Relaxed structures from a DFT study of these cases:
- C on O's site with added F near the interface of amorphous HfO2 on amorphous InGaZnO4
- C on O's site near the interface of amorphous HfO2 on amorphous InGaZnO4

They can include metastable forms and reference structures, such as a clean host or a free molecule. Learned potentials proposed many of the starting structures, and made any amorphous part.

A periodic cell (CFGa20Hf40In20O159Zn20, charge +5), relaxed in r2SCAN:
261
Lattice="11 0 0 0 11 0 0 0 26.3517" pbc="T T T"
O 7.831 1.07 0.036
O 5.99 8.47 0.097
In 1.655 9.469 0.264
O 5.185 0.186 0.411
O 4.382 5.685 0.424
O 3.38 8.395 0.59
Ga 0.807 4.449 0.747
O 10.278 5.622 0.79
In 9.419 2.197 0.886
Zn 5.193 2.087 1.017
O 0.164 8.01 1.25
Zn 6.962 7.566 1.536
O 7.624 9.777 1.516
O 7.107 5.465 1.772
In 4.901 9.657 1.758
In 1.904 1.2 1.914
O 1.791 5.578 1.973
In 3.567 6.757 1.966
In 9.68 9.56 1.963
O 0.771 10.371 1.955
Zn 7.273 0.591 2.099
O 0.894 3.046 2.096
Ga 8.973 5.536 2.158
O 3.68 2.391 2.275
O 6.649 2.424 2.315
O 8.677 7.426 2.419
O 9.231 3.709 2.611
O 3.309 10.693 2.631
O 9.259 0.865 2.655
Ga 0.691 6.972 2.711
O 5.253 7.785 2.697
Zn 2.856 4.026 2.843
Zn 6.202 4.131 2.946
O 2.151 7.939 3.294
O 5.876 10.886 3.391
Ga 1.941 9.82 3.559
Zn 4.357 1.107 3.689
O 4.633 5.002 3.661
O 10.441 5.992 3.672
Zn 8.26 2.394 3.845
In 0.022 3.905 3.845
O 10.215 9.194 4.041
O 1.324 0.658 4.134
In 5.853 6.856 4.422
In 10.275 0.269 4.594
O 1.937 4.348 4.61
In 8.998 7.494 4.631
Ga 6.776 10.228 4.841
O 7.567 5.766 4.911
O 7.125 8.473 4.939
O 10.116 2.439 5.025
O 6.909 3.031 5.083
O 2.847 9.776 5.232
O 8.204 0.398 5.282
O 3.894 2.014 5.407
In 3.876 4.235 5.549
O 4.312 6.779 5.776
Ga 2.999 8.104 5.928
In 2.201 0.644 6.128
O 1.379 7.361 6.119
Zn 5.678 1.884 6.171
Ga 7.215 4.468 6.187
O 5.736 10.855 6.226
Zn 1.488 5.507 6.304
O 0.182 10.683 6.503
O 10.788 4.665 6.642
Zn 0.091 8.741 6.569
Ga 10.624 2.854 6.748
O 9.59 7.448 6.676
O 5.509 4.483 6.937
Ga 8.082 0.779 7.101
O 1.102 1.978 7.415
O 2.869 4.59 7.357
Ga 9.652 5.844 7.519
Zn 5.085 7.036 7.583
O 3.791 8.559 7.6
Ga 4.764 10.138 7.564
O 8.263 4.652 7.697
O 6.773 1.882 7.811
O 9.42 1.984 7.823
O 3.192 0.056 7.999
O 8.829 10.372 7.962
Zn 2.194 3.199 8.427
O 6.82 7.343 8.445
O 0.85 9.015 8.485
In 10.746 0.255 8.59
Ga 4.816 4.218 8.666
O 5.875 10.229 9.011
O 4.109 2.585 9.085
In 7.738 9.083 9.055
Ga 2.516 9.633 9.076
In 8.162 3.073 9.2
O 4.445 6.008 9.152
O 10.387 6.066 9.24
Zn 5.649 1.239 9.387
Ga 0.069 7.773 9.551
O 6.348 4.169 9.867
In 6.541 6.209 10.13
O 1.607 2.991 10.235
O 9.538 8.55 10.162
O 3.737 8.817 10.24
O 1.548 10.913 10.181
O 9.883 0.819 10.422
Ga 3.57 6.961 10.481
O 1.645 7.23 10.522
In 2.952 1.412 10.648
O 7.152 1.785 10.58
O 9.374 3.785 10.848
Ga 9.757 5.558 10.952
Ga 5.178 9.779 11.047
O 4.725 0.568 11.062
O 7.12 9.441 11.126
O 8.091 6.197 11.467
In 8.17 0.296 11.599
O 3.202 5.344 11.649
O 5.209 6.921 11.626
Zn 0.185 10.954 11.598
Ga 2.098 3.895 11.714
Zn 6.636 3.082 11.835
O 10.473 6.77 12.224
In 8.796 8.24 12.158
Ga 1.195 7.331 12.266
O 9.623 10.119 12.603
O 2.885 2.468 12.664
In 9.996 2.926 12.679
O 0.638 4.33 12.677
Ga 4.698 5.52 12.693
O 1.295 9.193 12.753
O 4.756 9.306 12.795
O 8.201 1.927 13.128
O 6.037 4.33 13.093
O 0.353 1.306 13.175
Zn 7.818 5.667 13.542
F 6.979 10.797 13.53
Zn 6.04 8.254 13.623
O 7.718 7.58 13.785
O 1.813 6.727 13.866
O 9.504 4.626 14.029
C 1.328 9.19 14.046
Zn 10.233 10.916 14.24
Zn 4.481 10.3 14.326
Hf 2.042 1.866 14.413
Hf 0.528 5.216 14.537
O 4.333 5.855 14.494
O 2.455 9.161 14.654
O 0.278 9.212 14.756
Hf 7.533 1.169 14.969
O 3.436 0.622 15.133
O 0.913 3.307 15.313
O 5.955 2.446 15.358
Hf 5.362 4.346 15.44
Hf 3.167 7.303 15.411
O 4.846 8.487 15.414
O 7.124 5.254 15.463
O 9.075 0.199 15.708
O 0.806 0.611 15.73
O 8.793 2.661 15.797
O 3.437 3.128 15.759
O 5.948 10.947 15.914
O 10.387 6.076 15.988
O 1.932 5.611 16.123
Hf 8.918 4.617 16.168
Hf 4.634 1.507 16.605
Hf 10.32 1.687 16.857
Hf 0.906 9.896 16.889
O 7.42 7.857 17.009
O 2.205 8.028 17.074
Hf 5.957 9.219 17.095
Hf 1.95 3.623 17.306
O 10.61 8.331 17.314
O 10.636 3.888 17.4
O 5.317 4.542 17.397
Hf 0.657 6.618 17.573
O 4.912 7.576 17.917
O 10.434 10.82 17.9
O 8.126 4.792 17.97
O 5.909 1.65 18.126
O 2.323 10.458 18.115
O 1.038 2.023 18.233
O 3.461 2.452 18.213
Hf 6.591 6.201 18.219
Hf 8.847 8.694 18.275
O 7.508 10.184 18.398
O 9.139 1.955 18.463
O 1.979 5.189 18.615
O 4.895 10.108 18.608
Hf 3.399 8.628 19.027
O 10.479 6.05 19.216
Hf 5.178 3.378 19.25
Hf 9.731 3.802 19.3
O 7.99 7.224 19.37
Hf 2.474 0.953 19.627
O 1.487 7.817 19.576
Hf 6.189 0.367 19.802
Hf 9.63 0.45 19.758
O 5.686 5.441 19.788
O 9.867 9.187 19.966
O 4.441 1.375 20.349
O 6.729 2.625 20.304
Hf 1.276 5.804 20.446
O 8.508 4.774 20.5
O 0.505 0.298 20.556
O 2.812 10.034 20.553
O 0.311 4.08 20.696
O 4.106 7.727 20.662
O 4.03 3.936 20.797
O 7.988 0.169 20.852
O 9.637 2.246 20.853
Hf 9.161 6.614 20.988
Hf 0.675 9.225 21.087
O 2.177 2.124 21.313
O 5.893 9.989 21.484
Hf 4.581 5.832 21.629
O 0.061 7.067 21.706
Hf 0.323 2.319 21.949
Hf 7.49 3.642 21.873
O 7.952 7.87 21.941
O 2.449 6.008 22.017
Hf 4.068 9.323 22.249
Hf 4.03 2.438 22.32
O 6.431 5.309 22.301
Hf 7.797 9.825 22.416
O 10.104 9.651 22.524
O 1.984 8.753 22.585
O 3.915 0.333 22.811
O 6.054 2.535 22.927
O 8.862 5.55 22.856
O 4.973 7.469 23.074
O 4.066 4.395 23.202
O 8.621 2.934 23.408
O 0.576 0.883 23.468
Hf 1.47 7.036 23.503
O 0.33 3.478 23.576
Hf 7.218 6.765 23.601
O 8.473 0.079 24.003
O 7.124 8.801 24.11
O 3.207 2.237 24.301
Hf 10.356 10.464 24.387
O 6.082 0.36 24.504
Hf 9.614 4.476 24.483
O 3.911 9.37 24.456
O 0.029 6.09 24.587
Hf 7.168 2.103 24.659
O 2.894 6.423 24.741
Hf 4.088 0.341 24.846
O 5.851 5.928 24.885
O 0.596 8.679 24.931
Hf 1.145 2.115 25.041
Hf 3.905 4.394 25.163
O 8.479 6.433 25.237
Hf 4.544 7.529 25.226
O 5.496 3.118 25.724
O 8.149 3.692 25.755
Hf 7.25 10.081 25.76
O 10.764 0.807 25.943
Hf 10.143 7.345 25.908
O 9.262 9.271 25.892
O 10.693 3.338 26
O 2.172 3.785 26.024
O 2.358 0.515 26.13
Zn 6.676 4.886 26.325

A periodic cell (CFGa20Hf40In20O159Zn20, charge +5), relaxed in r2SCAN:
261
Lattice="11 0 0 0 11 0 0 0 26.3517" pbc="T T T"
Zn 6.758 4.853 0.008
O 7.896 1.048 0.061
O 6.066 8.429 0.155
In 1.806 9.372 0.246
O 4.489 5.675 0.413
O 5.238 0.13 0.466
O 3.463 8.251 0.735
Ga 0.884 4.447 0.762
O 10.347 5.619 0.802
In 9.472 2.225 0.892
Zn 5.279 2.068 1.06
O 0.327 7.959 1.262
O 7.663 9.769 1.57
Zn 7.021 7.595 1.672
O 7.187 5.489 1.797
In 4.875 9.6 1.813
In 1.923 1.131 1.892
In 9.752 9.589 1.895
O 0.825 10.325 1.88
Zn 7.325 0.62 2.049
O 1.885 5.549 1.966
O 0.973 3.045 2.122
In 3.789 6.54 2.141
O 3.702 2.238 2.225
Ga 9.046 5.554 2.162
O 6.758 2.47 2.328
O 8.802 7.462 2.421
O 9.354 0.814 2.571
O 9.3 3.725 2.627
Ga 0.81 6.897 2.698
Zn 2.828 3.858 2.848
O 3.262 10.529 2.784
O 5.346 7.788 2.877
Zn 6.233 4.198 2.989
O 5.851 10.938 3.315
O 4.481 4.831 3.427
O 2.249 7.782 3.531
Ga 1.706 9.774 3.575
Zn 4.276 1.037 3.705
O 10.507 6.008 3.69
Zn 8.248 2.49 3.871
In 0.073 3.925 3.879
O 10.512 9.233 3.962
O 1.317 0.754 4.075
In 10.271 0.36 4.514
In 9.162 7.584 4.597
O 1.923 4.354 4.693
Ga 6.904 10.461 4.695
In 5.903 7.367 4.829
O 7.435 8.773 4.875
O 10.138 2.5 5.035
O 6.856 3.309 5.001
O 8.238 0.694 5.141
O 7.51 6.066 5.089
O 3.837 1.995 5.382
O 2.284 9.607 5.356
In 3.845 4.262 5.494
Ga 2.923 7.859 5.452
O 4.148 6.398 5.589
O 5.984 0.146 6.15
In 2.099 0.682 6.084
Zn 5.636 2.15 6.103
Ga 7.133 4.67 6.225
O 4.701 8.578 6.336
O 0.065 10.745 6.397
Zn 0.412 8.801 6.494
O 1.649 7.261 6.621
O 9.758 7.549 6.641
O 10.807 4.657 6.66
Zn 1.586 5.383 6.651
Ga 10.562 2.859 6.784
Ga 7.862 0.845 7.008
O 5.433 4.434 6.968
Ga 4.87 10.153 7.206
Ga 9.691 5.909 7.431
O 0.985 1.912 7.536
O 2.864 4.213 7.542
Zn 4.863 7.02 7.52
O 8.251 4.777 7.693
O 3.251 10.85 7.717
O 6.645 2.025 7.792
O 9.262 2.021 7.77
O 8.656 10.404 7.777
In 10.54 0.222 8.399
O 6.675 7.323 8.395
O 0.783 9.301 8.523
Ga 4.558 4.228 8.654
O 5.899 10.218 8.721
Zn 2.059 2.908 8.788
In 7.816 8.955 8.863
O 4.222 6.066 9.04
In 8 3.151 9.131
O 10.492 6.126 9.114
Ga 2.44 9.947 9.15
Zn 5.543 1.237 9.29
O 4.019 2.57 9.362
Ga 0.045 7.886 9.443
O 3.733 8.766 9.82
O 6.193 4.235 9.853
In 6.461 6.252 10.128
O 1.853 0.3 10.186
O 9.502 8.539 10.152
O 9.851 0.645 10.296
Ga 3.358 6.942 10.438
Ga 5.264 9.652 10.436
O 7.046 1.774 10.477
O 1.529 7.585 10.571
O 1.436 2.891 10.678
Ga 9.88 5.366 10.731
O 9.287 3.632 10.81
O 7.042 9.359 10.9
O 4.798 0.302 10.986
Zn 0.423 1.072 11.24
In 3.244 1.594 11.159
O 8.267 6.193 11.233
In 8.109 0.294 11.428
O 5.016 7.063 11.484
O 3.14 5.332 11.557
Zn 6.572 3.074 11.783
O 0.297 5.42 11.893
Ga 1.795 4.133 12.03
In 8.57 8.225 12.156
Ga 0.882 7.77 12.259
Ga 4.615 5.64 12.623
O 1.172 9.62 12.639
O 3.093 2.807 12.86
In 9.849 3.003 12.852
O 8.954 10.129 12.862
O 2.588 0.255 13.009
O 7.99 1.95 13.002
O 5.98 4.423 12.983
O 10.326 7.479 13.147
C 2.27 10.034 13.146
O 0.164 1.408 13.174
Zn 7.67 5.547 13.166
O 7.176 7.361 13.401
F 6.162 0.079 13.484
O 1.885 6.977 13.55
O 0.936 3.865 13.753
O 3.08 9.259 13.791
O 9.274 4.718 13.868
Zn 10.349 10.648 13.972
Hf 0.208 5.765 14.122
Hf 2.062 1.908 14.408
O 4.305 5.925 14.458
Zn 4.641 10.3 14.592
Hf 7.395 1.165 14.802
Hf 3.062 7.405 15.121
Zn 6.706 7.506 15.149
O 3.377 0.629 15.431
O 5.94 2.533 15.359
O 0.638 10.779 15.395
O 8.917 0.131 15.501
Hf 5.201 4.381 15.478
O 4.929 8.498 15.496
O 8.784 2.643 15.629
O 6.981 5.429 15.58
O 1.679 5.863 15.732
O 3.379 3.232 15.823
O 10.098 6.155 15.805
O 5.972 0.018 16.028
O 0.855 2.301 16.023
Hf 8.816 4.616 16.09
Hf 10.118 1.362 16.58
Hf 4.633 1.594 16.682
O 2.279 8.153 16.837
O 7.464 7.956 16.904
Hf 0.978 9.749 17.028
O 10.783 4.287 17.349
Hf 0.501 6.379 17.344
O 10.623 8.223 17.269
Hf 5.978 9.358 17.273
O 5.282 4.515 17.444
Hf 1.831 3.437 17.461
O 8.169 4.789 17.929
O 10.336 10.729 17.866
O 5.067 7.673 18.099
O 5.948 1.676 18.2
O 9.315 2.03 18.308
O 3.463 2.373 18.282
Hf 6.62 6.191 18.253
Hf 8.944 8.74 18.311
O 2.24 10.547 18.281
O 1.992 5.27 18.462
O 7.507 10.174 18.462
O 4.871 10.238 18.706
O 1 2.265 18.832
Hf 9.91 3.846 19.245
O 10.532 6.11 19.241
Hf 3.483 8.69 19.164
Hf 5.222 3.375 19.307
O 8.053 7.239 19.312
O 1.6 7.94 19.617
Hf 9.762 0.556 19.735
Hf 2.533 0.995 19.772
O 5.762 5.429 19.816
Hf 6.275 0.445 19.907
O 9.952 9.201 19.973
O 6.803 2.628 20.341
O 8.606 4.762 20.444
Hf 1.365 5.905 20.352
O 4.521 1.433 20.46
O 0.552 0.297 20.65
O 4.207 7.756 20.749
O 2.916 10.067 20.678
O 8.138 0.198 20.848
O 9.714 2.328 20.795
O 4.078 3.957 20.841
O 0.394 4.206 20.762
Hf 9.245 6.602 20.973
Hf 0.746 9.244 21.158
O 2.256 2.131 21.485
O 6.001 10.038 21.538
Hf 4.653 5.834 21.682
O 0.139 7.105 21.695
Hf 7.625 3.669 21.875
O 8.025 7.867 21.922
Hf 0.379 2.417 21.968
O 2.52 6.018 21.976
O 6.52 5.309 22.305
Hf 4.164 9.331 22.349
Hf 4.127 2.453 22.392
Hf 7.926 9.828 22.423
O 2.078 8.746 22.646
O 10.164 9.634 22.581
O 8.946 5.53 22.831
O 4.014 0.324 22.893
O 6.178 2.544 22.952
O 5.08 7.472 23.142
O 4.158 4.403 23.243
O 8.757 2.932 23.4
O 0.595 0.928 23.486
Hf 1.557 6.998 23.491
O 0.44 3.528 23.613
Hf 7.301 6.773 23.61
O 8.552 0.121 24.019
O 7.268 8.808 24.132
O 3.306 2.24 24.369
Hf 10.428 10.496 24.43
Hf 9.696 4.497 24.501
O 6.158 0.345 24.558
Hf 7.29 2.064 24.646
O 0.115 6.096 24.606
O 3.973 9.344 24.572
O 2.969 6.396 24.744
Hf 4.167 0.332 24.919
O 5.971 5.912 24.907
O 0.657 8.685 24.95
Hf 1.216 2.124 25.056
Hf 3.992 4.351 25.205
O 8.591 6.42 25.219
Hf 4.624 7.458 25.315
O 5.587 3.09 25.763
O 8.232 3.668 25.757
Hf 7.288 10.054 25.809
Hf 10.238 7.348 25.93
O 10.831 0.841 25.973
O 10.769 3.354 26.013
O 9.343 9.286 25.963
O 2.413 0.461 26.14
O 2.253 3.77 26.058

A periodic cell (CFGa20Hf40In20O159Zn20, charge +5), relaxed in r2SCAN:
261
Lattice="11 0 0 0 11 0 0 0 26.3517" pbc="T T T"
Zn 6.747 4.853 -0.001
O 7.886 1.045 0.058
O 6.06 8.423 0.157
In 1.8 9.368 0.248
O 4.496 5.659 0.415
O 5.235 0.119 0.454
O 3.457 8.243 0.728
Ga 0.878 4.442 0.757
O 10.343 5.613 0.808
In 9.465 2.219 0.884
Zn 5.271 2.057 1.046
O 0.324 7.952 1.261
O 7.657 9.761 1.571
Zn 7.013 7.583 1.671
O 7.182 5.479 1.792
In 4.872 9.588 1.802
In 1.914 1.121 1.882
In 9.744 9.579 1.891
O 0.814 10.318 1.881
Zn 7.317 0.611 2.045
O 1.881 5.54 1.965
O 0.97 3.035 2.118
In 3.784 6.531 2.131
O 3.695 2.227 2.217
Ga 9.039 5.54 2.159
O 6.745 2.457 2.322
O 8.797 7.45 2.415
O 9.348 0.812 2.569
O 9.293 3.712 2.627
Ga 0.801 6.886 2.697
Zn 2.824 3.85 2.837
O 3.253 10.52 2.762
O 5.336 7.776 2.879
Zn 6.229 4.186 2.974
O 5.839 10.923 3.308
O 4.479 4.815 3.423
O 2.238 7.773 3.531
Ga 1.712 9.761 3.572
Zn 4.263 1.021 3.694
O 10.502 5.991 3.691
Zn 8.244 2.465 3.86
In 0.068 3.904 3.874
O 10.498 9.212 3.959
O 1.313 0.729 4.082
In 10.267 0.333 4.51
In 9.148 7.561 4.591
O 1.919 4.337 4.692
Ga 6.885 10.425 4.684
In 5.884 7.333 4.832
O 7.416 8.74 4.88
O 10.141 2.473 5.032
O 6.854 3.275 5.001
O 8.226 0.655 5.124
O 7.499 6.037 5.061
O 2.325 9.6 5.346
O 3.829 1.967 5.38
In 3.854 4.234 5.482
Ga 2.921 7.842 5.454
O 4.131 6.371 5.588
O 5.966 0.103 6.148
In 2.099 0.642 6.091
Zn 5.631 2.113 6.086
Ga 7.136 4.65 6.209
O 4.693 8.533 6.367
O 0.063 10.688 6.397
Zn 0.389 8.752 6.51
Zn 1.594 5.357 6.615
O 1.639 7.239 6.61
O 9.747 7.508 6.636
O 10.825 4.614 6.692
Ga 10.566 2.817 6.783
Ga 7.848 0.797 6.983
O 5.441 4.424 6.965
Ga 4.855 10.117 7.221
Ga 9.711 5.877 7.44
O 0.982 1.857 7.546
O 2.877 4.187 7.517
Zn 4.848 6.98 7.555
O 9.251 1.966 7.734
O 8.26 4.753 7.671
O 6.637 1.979 7.774
O 8.628 10.348 7.754
O 3.239 10.821 7.755
In 10.497 0.164 8.38
O 6.657 7.268 8.434
O 0.788 9.258 8.548
Ga 4.569 4.189 8.649
Zn 2.084 2.893 8.743
O 5.891 10.158 8.731
In 7.793 8.913 8.868
In 7.978 3.113 9.076
O 4.193 6.012 9.066
O 10.531 6.109 9.125
Ga 2.443 9.888 9.176
Zn 5.582 1.172 9.286
O 4.044 2.506 9.322
Ga 0.056 7.865 9.501
O 6.188 4.203 9.843
O 3.738 8.692 9.806
O 9.489 8.51 10.136
In 6.465 6.21 10.178
O 9.848 0.627 10.276
O 1.889 0.101 10.389
O 7.062 1.751 10.479
Ga 3.352 6.888 10.476
Ga 5.259 9.578 10.461
O 1.503 2.813 10.623
O 9.249 3.613 10.687
Ga 9.881 5.336 10.704
O 1.512 7.543 10.677
O 7.05 9.315 10.916
O 4.878 0.255 10.991
In 3.287 1.484 11.096
Zn 0.426 1.101 11.172
O 8.284 6.153 11.259
In 8.101 0.272 11.46
O 5.005 7.046 11.511
O 3.161 5.26 11.603
Zn 6.567 3.088 11.737
Ga 1.87 3.995 12.044
O 0.196 5.027 11.956
In 8.61 8.198 12.146
Ga 0.965 7.928 12.367
In 9.864 3.077 12.696
Ga 4.618 5.65 12.684
O 3.067 2.534 12.835
O 9.106 10.099 12.784
O 8.059 1.972 12.998
O 6.003 4.426 12.962
O 10.397 7.345 13.02
O 1.153 9.711 13.005
O 0.241 1.533 13.113
O 3.353 9.935 13.128
Zn 7.714 5.519 13.247
F 6.34 0.051 13.443
O 7.234 7.351 13.412
O 1.998 7.025 13.593
C 2.268 9.667 13.68
O 1.264 3.964 13.872
O 9.365 4.684 13.917
Zn 10.39 10.789 13.94
Hf 0.303 5.739 14.125
Hf 1.994 2.03 14.53
O 4.341 5.918 14.512
Zn 4.739 10.289 14.515
Hf 7.429 1.225 14.806
O 2.214 9.249 14.92
Zn 6.719 7.505 15.149
O 3.39 0.694 15.257
Hf 3.078 7.341 15.338
O 0.597 0.169 15.441
O 5.915 2.521 15.363
O 8.926 0.151 15.475
Hf 5.257 4.388 15.514
O 7.05 5.4 15.519
O 4.923 8.505 15.47
O 8.757 2.67 15.685
O 1.729 5.853 15.829
O 10.192 6.176 15.796
O 3.388 3.248 15.867
O 5.957 0.011 15.987
O 0.787 2.542 16.081
Hf 8.896 4.643 16.117
Hf 10.138 1.389 16.576
Hf 4.597 1.57 16.655
O 7.502 7.97 16.879
Hf 1.077 9.8 16.867
O 2.346 8.031 17.157
O 10.693 8.302 17.185
Hf 6.013 9.369 17.259
O 10.789 4.381 17.448
Hf 0.539 6.452 17.418
Hf 1.848 3.515 17.532
O 5.316 4.558 17.462
O 10.422 10.746 17.83
O 8.174 4.825 17.929
O 5.105 7.67 18.061
O 5.934 1.672 18.167
O 2.276 10.59 18.17
O 9.332 2.042 18.328
O 3.471 2.38 18.282
Hf 6.648 6.223 18.302
Hf 9.002 8.773 18.268
O 7.552 10.197 18.416
O 2.019 5.32 18.546
O 4.891 10.212 18.696
O 1.017 2.301 18.863
Hf 3.455 8.66 19.105
Hf 5.233 3.375 19.297
Hf 9.893 3.855 19.268
O 10.532 6.203 19.277
O 8.078 7.299 19.308
Hf 9.778 0.554 19.717
O 1.579 7.955 19.709
Hf 2.538 1.001 19.759
O 5.779 5.436 19.839
Hf 6.28 0.445 19.886
O 9.966 9.244 19.949
O 6.814 2.631 20.321
O 4.53 1.432 20.448
O 8.589 4.792 20.448
Hf 1.355 5.937 20.413
O 0.568 0.314 20.638
O 2.906 10.07 20.624
O 4.194 7.737 20.711
O 8.139 0.196 20.825
O 9.712 2.323 20.81
O 4.09 3.954 20.835
O 0.362 4.233 20.78
Hf 9.246 6.628 20.982
Hf 0.755 9.265 21.159
O 2.265 2.139 21.47
O 5.997 10.043 21.516
Hf 4.65 5.836 21.68
O 0.124 7.123 21.756
Hf 7.619 3.674 21.872
O 8.01 7.88 21.92
Hf 0.385 2.421 21.957
O 2.522 6.03 22.019
O 6.515 5.308 22.318
Hf 4.16 9.324 22.311
Hf 4.129 2.451 22.383
Hf 7.92 9.843 22.414
O 2.084 8.771 22.645
O 10.141 9.649 22.576
O 8.942 5.541 22.837
O 4.004 0.315 22.873
O 6.177 2.538 22.938
O 5.072 7.476 23.122
O 4.155 4.396 23.24
O 8.745 2.942 23.401
O 0.591 0.926 23.478
Hf 1.549 7.03 23.517
O 0.433 3.522 23.611
Hf 7.301 6.778 23.608
O 8.542 0.133 24.019
O 7.26 8.815 24.129
O 3.299 2.231 24.359
Hf 10.416 10.5 24.424
O 6.149 0.347 24.548
Hf 9.691 4.497 24.499
Hf 7.283 2.064 24.641
O 0.116 6.093 24.62
O 3.973 9.336 24.558
O 2.966 6.396 24.759
Hf 4.159 0.321 24.901
O 5.967 5.921 24.901
O 0.652 8.681 24.947
Hf 1.21 2.122 25.048
Hf 3.984 4.348 25.201
O 8.584 6.419 25.225
Hf 4.621 7.461 25.303
O 5.581 3.087 25.754
O 8.227 3.666 25.759
Hf 7.277 10.054 25.805
Hf 10.228 7.343 25.935
O 10.826 0.841 25.969
O 10.765 3.351 26.01
O 9.338 9.286 25.961
O 2.407 0.449 26.132
O 2.249 3.762 26.057
